Crystal, Symmetry, Method, Result
orthorhombic Cu1 O7 Pb1 Te2, Pbcm, DFT (r2SCAN), nearest neighbours (Te–O) 1.86 Å; nearest neighbours (Cu–O) 1.93 Å; nearest neighbours (Pb–O) 2.56 Å
tetragonal Y2Pt3InAl4 intermetallic, P-4m2, DFT (r2SCAN), mean Bader charge (Y) 1.77 e; mean Bader charge (Pt) -3.18 e; mean Bader charge (In) -0.62 e; mean Bader charge (Al) 1.65 e
Pu2ICl3, C2/m, r²SCAN+U, energy above hull 32 meV/atom; density 5.13 g/cm³
monoclinic Sm4Pd10In21 intermetallic, C2/m, DFT (r2SCAN), interband ε2 (0.5 eV) 79; interband ε2 (0.75 eV) 52; interband ε2 (1 eV) 39; interband ε2 (1.25 eV) 32; interband ε2 (1.5 eV) 28; interband ε2 (2 eV) 24
Rb3PrTb2S6, C2/m, r²SCAN+rVV10, nearest neighbours (Tb–S) 2.78 Å; nearest neighbours (Pr–S) 2.87 Å; nearest neighbours (Rb–S) 3.27 Å
rhombohedral Mg9Sn5 intermetallic, R-3, DFT (r2SCAN), "electrons per atom (filled shells, Sn 5s) 1.7; band centre from the Fermi level (filled shells, Sn 5s) -7.64 eV; electrons per atom (filled shells, Sn 5p) 4.3; band centre from the Fermi level (filled shells, Sn 5p) -2.51 eV"
monoclinic La3BiMn8O20 (lanthanum bismuth manganese oxide), Pm, r²SCAN+U, electron density of states mass 4.5 m_e; effective density of conduction states at 300 K 2.4e+20 per cm³; distance to the next conduction band of its spin 0.17 eV; hole mass 26 m_e; hole density of states mass 13 m_e; effective density of valence states at 300 K 1.2e+21 per cm³
tetragonal CaLa2Cu2O6 (calcium lanthanum copper oxide), I4/mmm, hybrid DFT (HSE06), calculated band gap 2.92 eV